Simulation summary

Formula; Symmetry; System; Theory; Result
TiAuGa; F-43m; -; GGA-PBEsol; atomic volume 18.2 Å³ per atom
Mo4Ru3W; P4/mmm; in the unit cell of Ti4WRu3; AM05; mean density of states in a window of roughly ±0.2 eV centred on E_F 1.637 states/eV per atom
LaTlO3; P63/mmc; on the lattice of LaInO3; r²SCAN; "lowest optical phonon frequency at Γ (imaginary shown as negative) -46.50 1/cm; ⟨ε_∞⟩ 4.852; n_∞ (orientational average) 2.203; n_e − n_o -0.010"
ordered Sc0.25Ga0.25Al0.5N; Pm; -; mBJ; conduction-band effective mass 0.34 m_e